Computed values

Co2Ag (P-3m1), (10-11) face, 6.7 Å thin film
functional: r²SCAN
surface energy: 1.41 J/m^2

BaZn2Sb2 (P4/nmm), (100) face, 7.6 Å thin film
functional: DFT-LDA
remark: doubtful: it includes the strain energy of another functional's geometry
surface energy: 0.62 J/m^2

VW2GeSi5 (I4mm), Mo substituting for V, 1 in 4
functional: r²SCAN
density of states within about 0.4 eV of the Fermi energy: 0.230 states/eV per atom

CaPdNi3B (P6/mmm), C_{B} center, substituted fraction x = 1/6
functional: r²SCAN
energy of substitution: 0.77 eV

Ca2CuO3 (Immm), La substituting for Ca, 1 in 10
functional: vdW-DF-C09
remark: doubtful: it includes the strain energy of another functional's geometry
energy of substitution: -1.10 eV

ordered BiI2.5Br0.5 (P1)
functional: PET-OMAD-S+D3(BJ) (machine-learned potential)
bulk modulus B_0: 16 GPa

InBr2 (indium dibromide) (Pnna), Pb_{In} center (4-fold site), substituted fraction x = 1/16
functional: r²SCAN
energy of substitution: 1.36 eV

Ga5AlN4P2 (P3), S_{N} center (next to 1 Al and 3 Ga), substituted fraction x = 1/12
functional: r²SCAN+D3(BJ)
theoretical largest gap near E_F: 0.872 eV
theoretical occupied-unoccupied gap: 0.000 eV

ScGeO (P4/nmm)
functional: r²SCAN
lattice parameter a: 3.710 Å
lattice parameter c: 6.814 Å
theoretical density: 4.731 g/cc
mean NN distance: 2.266 Å
shortest interatomic contact: 2.087 Å

Pu (plutonium) (Fddd), (010) face, 4.1 Å thin film
functional: optB86b-vdW
E_vac − E_F: 3.46 eV

CaMg2Cu2 (Cmc2_1), (010) face, 9.0 Å thin film
functional: r²SCAN
mean NN distance: 2.654 Å
film thickness measured between the outermost atomic centers: 6.596 Å
shortest interatomic contact: 2.570 Å

stannite CuZn2InS4 (I-42m)
functional: DFT-LDA
remark: doubtful: it includes the strain energy of another functional's geometry
formation energy: -0.73 eV atom⁻¹

TaCrGa (C2/m)
functional: MS-PBEl
density of states within about 0.4 eV of the Fermi energy: 0.672 states/eV per atom

IrAg2CuAl4 (P3m1), (11-20) face, 8.4 Å thin film
functional: HSE
theoretical energy gap: 0.00 eV

Ca2Au6Sb (P-3m1), (10-10) face, 16.5 Å thin film
functional: HISS
remark: doubtful: it includes the strain energy of another functional's geometry
surface energy: 0.84 J/m^2

magnesium aluminate spinel (Fd-3m), Y_{Mg} center, substituted fraction x = 1/8
functional: PBEsol+U+SOC
remark: doubtful
total spin magnetic moment of the cell: 0.000 Bohr magnetons
maximum spin magnetic moment on a single atom: 0.000 Bohr magnetons